r2SCAN+rVV10 gives rhombohedral CrHfO5 (#166) a formation energy per atom of -2.48 eV/atom.
r2SCAN+rVV10 predicts that Ga2Sn2O5 (P21/c) has a formation energy per atom of -1.80 eV/atom.
r²SCAN gives triclinic Co4Sn5 (#2) a formation energy per atom of 0.07 eV/atom.
r2SCAN+U predicts that monoclinic Fr2BiCu3F11 (#8) has a formation energy per atom of -2.31 eV/atom.